Calculations on an O atom (bonded to 2 Ga and 1 Zn; 3.56 Å from the defect) at an O vacancy holding one H (charge +1; as H on metal; the missing O was bonded to 2 Ga and 1 Zn; nearest metals Zn at 2.2 Å, Ga at 2.2 Å, Ga at 2.4 Å, Zn at 2.8 Å and Ga at 3.2 Å) in amorphous-phase InGaZnO4 with r²SCAN (remark: not checked against measurements; a learned potential made the glass; without the cell's charged background, about 0.2 eV higher per unit of positive charge; with the core hole its sign may differ) yield an initial-state O 1s binding-energy shift (relative to its element's mean in the defect-free film) of 0.36 eV and an initial-state O 1s binding-energy shift (relative to the same atom without the defect) of -0.01 eV.